DFT results

r²SCAN+U run on (100)-oriented MnO2 surface (space group Fd-3m), on: cation (remark: with the H2O split) finished: E_ads(H2O) on a metal or metalloid ion = -1.68 eV, adsorption energy difference (H2O minus NH3) at a metal or metalloid cation site = -0.39 eV
r²SCAN run on YBe2AlB12 (space group C2/c) finished: net magnetization = 0.0 μB/atom
r²SCAN run on Na8Th3ZrTe12 (space group C2) finished: crystal density = 5.28 g/cc, energy relative to competing phases = 4 meV per atom, cohesive energy (E_coh) = 3.79 eV per atom
PET-MAD corrected by r²SCAN, by classical dynamics run on Na7O2(PO4) (space group Pna21), element: Na, temperature: 600, vacancies: 2 finished: Arrhenius activation energy of sodium diffusivity with 2% of sodium sites unoccupied from MD simulations using a DFT-corrected machine-learning potential = 0.30 eV
r²SCAN run on CsHf3B9 (space group P-3m1) finished: cell volume per atom = 18 Å^3/atom
r²SCAN run on Cs2MgTe2 (space group Ibam) finished: net magnetization = 0.0 μB/atom
r²SCAN run on Li3SiS (space group R-3m) finished: shear modulus μ = 35 GPa, tensile modulus = 84 GPa
r²SCAN run on PdPtAl4 (space group P4/mmm) finished: shear modulus μ = 40 GPa, tensile modulus = 109 GPa